PBEsol run on Ag2CuSn [P21/m], (010) surface, 4.6 Å film finished: average nearest-neighbour interatomic distance = 2.708 Å, slab thickness d between the centres of the outermost atoms = 2.445 Å, shortest nearest-neighbor distance = 2.613 Å
PBEsol run on ordered HgS0.5Te0.5 [R3m, rhombohedral], (11-20) surface, t_film = 6.6 Å finished: average nearest-neighbour interatomic distance = 2.575 Å, slab thickness d between the centres of the outermost atoms = 5.033 Å, shortest nearest-neighbor distance = 2.474 Å